crystal & case & theory & remark & result \\
\hline
thermal ALD of NiSi on Ni/Si-terminated NiSi(010) (axes b < a < c) from NiCp2, then SiCl4, then H2 & doses: 10 Pa for 2 s then 100 Pa for 10 s then 100 Pa for 10 s, with 5 s purges & a mean-field microkinetic model on r2SCAN+rVV10//rev-vdW-DF2 (worse than guessing on published processes) & this model missed its lab check; growth from the precursor alone may be false; the model has no sink for the precursor's carbon, so any that stays limits growth; saturation is unsure, as dense layers rebuild the surface; self-limited growth, off the film's composition & net Ni GPC at 200 °C 1.2 atoms/nm²; net Si GPC at 200 °C 0.00 atoms/nm² \\
thermal ALD of nickel films on Ni(111) from Ni(CH$_{2}$CHCH$_{2}$)$_{2}$, with O$_{3}$ as the second reactant & doses: 10 Pa for 2 s then 100 Pa for 10 s, with 5 s purges & a mean-field microkinetic model on RPBE//rev-vdW-DF2 (worse than guessing on published processes) & this model missed its lab check; the growth of metal is probably false, as such processes give oxides; the model has no sink for the precursor's carbon, so any that stays limits growth; saturation is unsure, as dense layers rebuild the surface; no growth of Ni, with solid NiO favoured; that may be false, as this functional puts deposition too far uphill & net Ni GPC at 100 °C 0.00 atoms/nm² \\